Computed values

Within HSE06 hybrid DFT, Au2NiF8(010) surface (P21/c) (F-terminated, with AuF2 (out of AuF3), F (out of AuF3) and Ni beneath, from the bulk band edges) is found to have an E_vac − E_CBM of 6.41 eV. Within RPA+ on HSE06's orbitals, boron diffusing interstitially in HfSiO4 (zircon-type, q = -1) (remark: this method missed its lab check) is found to have a barrier height for migration in the [0 1 0] direction of 1.27 eV. Within r²SCAN with HSE06 band edges, Cl on O's site in SrTe3O8 (P42/m) (site 8k at 0.19 0.59 0.19) is found to have a free-to-bound emission linewidth at 300 K (hole capture in charge state -1) of 0.64 eV. Within r2SCAN meta-GGA, ZnS (P63mc) is found to have a formation energy from the elements of -0.98 eV/atom. When ZnS (phase not stated) is measured, the formation enthalpy is -205.98 kJ/mol (298.15 K). The (001) surface of Y6AuS5 (C2/m) (ending in half a plane of Y over AuS2) was studied in r2SCAN meta-GGA, where its vacuum work function equals 2.78 eV. Nb on Ti's site next to a vacancy of Ti in anatase TiO2 (I41/amd) was studied in HSE06 hybrid DFT (remark: the host may rearrange around Nb_Ti–v_Ti(+1); the host may rearrange around Nb_Ti–v_Ti(0)), where its metastable (+/0) charge transition level above the VBM equals 2.04 eV and its metastable (+/0) charge transition level below the CBM equals 1.61 eV. Within r²SCAN with HSE06 band edges, a native strontium interstitial in orthorhombic perovskite ZrSrO3 (Pnma) (under the most favorable growth conditions for the defect) (remark: further charges may be stable) is found to have a ΔEf(q = +2) with the Fermi energy at the VBM of -3.72 eV. Within r²SCAN+U, the (001) facet of fenaksite (FeNaKSi4O10) (O-terminated, with O and NaFe beneath, from the bulk band edges) is found to have an IP of 5.15 eV.